Calculated properties

At the HSE06 at r2SCAN's lattice level, the N-O pair (Nᵢ–Oᵢ) in diamond cubic silicon (Fd-3m) (charge state +1, Cs symmetry) shows an average distance between the defect N and its 3 neighbouring Si atoms in a supercell of 64 lattice sites sampled at a single k-point of 1.733 angstrom and an average distance between the defect O and its 2 neighbouring Si atoms in a supercell of 64 lattice sites sampled at a single k-point of 1.768 angstrom.